Calculated properties

[GGA-PBEsol] gadolinium niobate [P2/c]: ΔE_f = -3.21 eV per atom
[SevenNet-l3i5 (machine-learned potential)] NSiTi₂ [R3m]: ΔE_f = -1.24 eV per atom
[r²SCAN] MoSi2-type PdZr₂ [I4/mmm]: ΔE_f = -0.50 eV per atom
[PET-MAD-S 1.6 (machine-learned potential)] barium mercury bismuth hydride (BaHgBiH) [P4/nmm]: ΔE_f = -0.53 eV per atom
[GGA-PBEsol] hafnium indium nitride (Hf₂InN) [R-3m]: ΔE_f = -1.10 eV per atom
[LDA] MoO₂S₂Tl₂ [C2/c] (remark: doubtful: it includes the strain energy of another functional's geometry): ΔE_f = -1.16 eV per atom
[r²SCAN+D3(BJ)] La₆SSb₃Se₂ [C2/m]: ΔE_f = -1.92 eV per atom
[PBEsol+D3(BJ)] SrLaAgSe3 [C2/m] (remark: doubtful: it includes the strain energy of another functional's geometry): ΔE_f = -1.55 eV per atom